Calculated properties

Crystal	Symmetry	Case	Functional	Result
Fe2AuO	Ima2	197Au Mössbauer spectrum	r²SCAN	Au quadrupole splitting 0.97 mm/s; principal EFG component V_zz at the Au site 8.31 ×10²¹ V/m²; asymmetry parameter of the electric field gradient at Au 0.80
trigonal LiIrTl2H6	P-3m1	193Ir Mössbauer spectroscopy	r²SCAN	Ir quadrupole splitting -1.28 mm/s; principal EFG component V_zz at the Ir site -8.29 ×10²¹ V/m²; asymmetry parameter of the electric field gradient at Ir 0.00
monoclinic silver tetrachloroaurate (AgAuCl4)	C2/c	197Au Mössbauer spectroscopy	r2SCAN+rVV10	Au quadrupole splitting -0.20 mm/s; principal EFG component V_zz at the Au site -1.80 ×10²¹ V/m²; asymmetry parameter of the electric field gradient at Au 0.67
hexagonal Zr4AuC2Bi	P-6m2	197Au Mössbauer spectroscopy	r²SCAN	Au quadrupole splitting -3.30 mm/s; principal EFG component V_zz at the Au site -31.1 ×10²¹ V/m²; asymmetry parameter of the electric field gradient at Au 0.00
triclinic AuTiF6	P-1	197Au Mössbauer spectroscopy	r2SCAN+rVV10	Au quadrupole splitting -2.84 mm/s; principal EFG component V_zz at the Au site -26.7 ×10²¹ V/m²; asymmetry parameter of the electric field gradient at Au 0.10
Zr3NiIr2Zn2Ga	Amm2	193Ir Mössbauer spectrum	r²SCAN	Ir quadrupole splitting 5.19 mm/s; principal EFG component V_zz at the Ir site 33.6 ×10²¹ V/m²; asymmetry parameter of the electric field gradient at Ir 0.09
hexagonal Y3PtAgAuIn3	P-6	197Au Mössbauer spectroscopy	r²SCAN	Au quadrupole splitting 2.72 mm/s; principal EFG component V_zz at the Au site 25.6 ×10²¹ V/m²; asymmetry parameter of the electric field gradient at Au 0.00
hexagonal La3AuGeS7	P6_3	197Au Mössbauer spectroscopy	r²SCAN	Au quadrupole splitting 3.86 mm/s; principal EFG component V_zz at the Au site 36.4 ×10²¹ V/m²; asymmetry parameter of the electric field gradient at Au 0.00
rhombohedral Pd12Au6Al	R-3	197Au Mössbauer spectroscopy	r²SCAN	Au quadrupole splitting -0.17 mm/s; principal EFG component V_zz at the Au site -1.58 ×10²¹ V/m²; asymmetry parameter of the electric field gradient at Au 0.09
rhombohedral PrAu3Al7	R-3c	197Au Mössbauer spectroscopy	r²SCAN	Au quadrupole splitting -0.76 mm/s; principal EFG component V_zz at the Au site -6.50 ×10²¹ V/m²; asymmetry parameter of the electric field gradient at Au 0.78
orthorhombic Ba4Cu3Au	Pmm2	197Au Mössbauer spectroscopy	r²SCAN	Au quadrupole splitting 2.12 mm/s; principal EFG component V_zz at the Au site 19.9 ×10²¹ V/m²; asymmetry parameter of the electric field gradient at Au 0.16
monoclinic Sc2IrSi3	Cm	193Ir Mössbauer spectroscopy	r²SCAN	Ir quadrupole splitting -1.74 mm/s; principal EFG component V_zz at the Ir site -10.2 ×10²¹ V/m²; asymmetry parameter of the electric field gradient at Ir 0.84
tetragonal Y2Rh3IrSi4	P-4m2	193Ir Mössbauer spectroscopy	r²SCAN	Ir quadrupole splitting -0.39 mm/s; principal EFG component V_zz at the Ir site -2.54 ×10²¹ V/m²; asymmetry parameter of the electric field gradient at Ir 0.00
monoclinic Sr2Ir2In3	C2/m	193Ir Mössbauer spectroscopy	r²SCAN	Ir quadrupole splitting -3.63 mm/s; principal EFG component V_zz at the Ir site -21.0 ×10²¹ V/m²; asymmetry parameter of the electric field gradient at Ir 0.88
tetragonal La2IrPt3Sb4	P-4m2	193Ir Mössbauer spectroscopy	r²SCAN	Ir quadrupole splitting -2.37 mm/s; principal EFG component V_zz at the Ir site -15.4 ×10²¹ V/m²; asymmetry parameter of the electric field gradient at Ir 0.00
orthorhombic Ba2AuUS5	Cmc2_1	197Au Mössbauer spectroscopy	r2SCAN+rVV10	Au quadrupole splitting 3.50 mm/s; principal EFG component V_zz at the Au site 30.1 ×10²¹ V/m²; asymmetry parameter of the electric field gradient at Au 0.77
monoclinic IrV3O9	C2/c	193Ir Mössbauer spectroscopy	r²SCAN	Ir quadrupole splitting -0.80 mm/s; principal EFG component V_zz at the Ir site -5.04 ×10²¹ V/m²; asymmetry parameter of the electric field gradient at Ir 0.44
monoclinic Au2Zn8Ga	C2/m	197Au Mössbauer spectroscopy	r²SCAN	Au quadrupole splitting -1.07 mm/s; principal EFG component V_zz at the Au site -9.88 ×10²¹ V/m²; asymmetry parameter of the electric field gradient at Au 0.39
Mg8Ag2Au	C2/m	197Au Mössbauer spectrum	r²SCAN	Au quadrupole splitting 1.17 mm/s; principal EFG component V_zz at the Au site 10.0 ×10²¹ V/m²; asymmetry parameter of the electric field gradient at Au 0.80
rhombohedral Au2Sb3	R-3m	197Au Mössbauer spectroscopy	r²SCAN	Au quadrupole splitting 0.36 mm/s; principal EFG component V_zz at the Au site 3.39 ×10²¹ V/m²; asymmetry parameter of the electric field gradient at Au 0.00
orthorhombic LaGd2Mg3Ir2Pt	Amm2	193Ir Mössbauer spectroscopy	r²SCAN	Ir quadrupole splitting 2.77 mm/s; principal EFG component V_zz at the Ir site 16.7 ×10²¹ V/m²; asymmetry parameter of the electric field gradient at Ir 0.68
Nd2AuP2O	C2/m	197Au Mössbauer spectrum	r²SCAN	Au quadrupole splitting 6.00 mm/s; principal EFG component V_zz at the Au site 55.7 ×10²¹ V/m²; asymmetry parameter of the electric field gradient at Au 0.32
monoclinic LaPtAu	C2/m	197Au Mössbauer spectroscopy	r²SCAN	Au quadrupole splitting 1.15 mm/s; principal EFG component V_zz at the Au site 10.4 ×10²¹ V/m²; asymmetry parameter of the electric field gradient at Au 0.46
ZrTaCo2Ir2Zn2	P-4m2	193Ir Mössbauer spectrum	r²SCAN	Ir quadrupole splitting 0.38 mm/s; principal EFG component V_zz at the Ir site 2.33 ×10²¹ V/m²; asymmetry parameter of the electric field gradient at Ir 0.64
orthorhombic Y4IrGa3	Pmm2	193Ir Mössbauer spectroscopy	r²SCAN	Ir quadrupole splitting 2.24 mm/s; principal EFG component V_zz at the Ir site 13.5 ×10²¹ V/m²; asymmetry parameter of the electric field gradient at Ir 0.68
monoclinic AuSeCl7	P2_1/c	197Au Mössbauer spectroscopy	r2SCAN+rVV10	Au quadrupole splitting -0.29 mm/s; principal EFG component V_zz at the Au site -2.40 ×10²¹ V/m²; asymmetry parameter of the electric field gradient at Au 0.90
monoclinic AuGeTe4	C2/m	197Au Mössbauer spectroscopy	r2SCAN+rVV10	Au quadrupole splitting -0.68 mm/s; principal EFG component V_zz at the Au site -6.35 ×10²¹ V/m²; asymmetry parameter of the electric field gradient at Au 0.14
tetragonal ZrRhIr2	P4/mmm	193Ir Mössbauer spectroscopy	r²SCAN	Ir quadrupole splitting -1.08 mm/s; principal EFG component V_zz at the Ir site -6.77 ×10²¹ V/m²; asymmetry parameter of the electric field gradient at Ir 0.47
tetragonal Sr5Au2Zn	I4/mcm	197Au Mössbauer spectroscopy	r²SCAN	Au quadrupole splitting -1.07 mm/s; principal EFG component V_zz at the Au site -10.1 ×10²¹ V/m²; asymmetry parameter of the electric field gradient at Au 0.04
CaYAu4Zn2	P4/mmm	197Au Mössbauer spectrum	r²SCAN	Au quadrupole splitting -0.22 mm/s; principal EFG component V_zz at the Au site -1.88 ×10²¹ V/m²; asymmetry parameter of the electric field gradient at Au 0.75
monoclinic La2IrPd	P2_1/m	193Ir Mössbauer spectroscopy	r²SCAN	Ir quadrupole splitting -2.43 mm/s; principal EFG component V_zz at the Ir site -14.5 ×10²¹ V/m²; asymmetry parameter of the electric field gradient at Ir 0.72
monoclinic CsAuI2	C2/m	197Au Mössbauer spectroscopy	r2SCAN+rVV10	Au quadrupole splitting -4.08 mm/s; principal EFG component V_zz at the Au site -38.0 ×10²¹ V/m²; asymmetry parameter of the electric field gradient at Au 0.28